1. NaIrS2 in R-3m, neutral Na-on-Ir antisite, 28-atom cell, from the pure elements: GAM formation energy E_f -0.30 eV
2. Ni₉HfSi₂ in P4/mmm, #123, point defect Va_Ni[0] (site 2 of 4), 48-atom cell, from the pure elements: DFT-PBEsol formation energy E_f 1.74 eV
3. ordered WReS₀.₅Se₃.₅ in P1, #1, point defect Fᵢ[0], 24-atom cell, from the pure elements: PET-MAD-S 1.6 (machine-learned potential) (remark: doubtful: it includes the strain energy of another functional's geometry) formation energy E_f -1.70 eV
4. K2PbHfSe4 in P2/m, neutral Se interstitial, 32-atom cell, from the pure elements: DFT-HSE06 (remark: doubtful: it includes the strain energy of another functional's geometry) formation energy E_f 0.77 eV
5. SrAuSi in P63/mmc, neutral Si vacancy, 24-atom cell, from the pure elements: PET-OMat-S (machine-learned potential) formation energy E_f 0.93 eV
6. Ti2CuAl3 in R-3m, neutral Cu vacancy, 48-atom cell, from the pure elements: PET-OMat-S (machine-learned potential) formation energy E_f 1.58 eV
7. ZrSb in Cmcm, #63, point defect Va_Zr[0] (10-fold site), 36-atom cell, Sb-rich: r2SCAN+D3(BJ)-ATM (remark: doubtful: it includes the strain energy of another functional's geometry) formation energy E_f 1.66 eV
8. Ga₄Zn₃PtSr₂ in P4̄m2, #115, point defect Pt_Zn[0] (5-fold site), 30-atom cell, from the pure elements: DFT-PBEsol (remark: doubtful) formation energy E_f -1.41 eV